{"compound": "EuB2O4", "space_group": "R-3, no. 148", "method": "r2SCAN", "bulk modulus K [GPa]": 55}
{"compound": "Zr10MnSb5", "space_group": "I422, no. 97", "method": "r2SCAN", "bulk modulus K [GPa]": 115}
{"compound": "Ba4TiBi4", "space_group": "P-43n, no. 218", "method": "r2SCAN+rVV10", "bulk modulus K [GPa]": 32}
{"compound": "Rh5IrSe8", "space_group": "P2/m", "method": "r2SCAN", "bulk modulus K [GPa]": 135}